Simulation summary

GaAs [F-43m], C_Ga substitutional defect at a 90° Shockley partial with Ga core, Burgers vector 1/6⟨112⟩, line along ⟨110⟩, glide plane (111), core structure: glide set, with the double-period reconstruction, one defect per 16.0 Å of line by r2SCAN (remark: not checked against measurements) => bulk defect level (+1/0) above E_v 0.85 eV
Si [Fd-3m], positive (interstitial-type) Frank partial with an Cr interstitial, Burgers vector 1/3⟨111⟩, line along ⟨110⟩, fault plane (111), core structure: 5/7 ring, with every atom fourfold, one defect per 15.4 Å of line by r2SCAN (remark: not checked against measurements) => bulk defect level (+1/0) above E_v 0.71 eV
SiC [P6_3mc], substitutional V on the Si site at the Si-core 90° Shockley partial in the basal plane, 4H polytype, Burgers vector 1/3⟨1-100⟩, line along ⟨11-20⟩, glide plane (0001), core structure: glide set, with the double-period reconstruction, one defect per 12.3 Å of line by r2SCAN (remark: not checked against measurements) => +1/0 charge-state transition energy at the dislocation core, referenced to the bulk valence band edge 0.61 eV, 0/-1 charge-state transition energy at the dislocation core, referenced to the bulk valence band edge 1.59 eV, bulk defect level (+1/0) above E_v 0.98 eV, bulk defect level (0/-1) above E_v 1.76 eV
GaN [P6_3mc], indium on the gallium sublattice at a threading edge dislocation with b = 1/3⟨11-20⟩, Burgers vector 1/3⟨11-20⟩, line along [0001], glide plane (1-100), core structure: 5/7 ring, one defect per 10.4 Å of line by r2SCAN (remark: not checked against measurements; the core itself may hold these carriers) => 0/-1 charge-state transition energy at the dislocation core, referenced to the bulk valence band edge 1.86 eV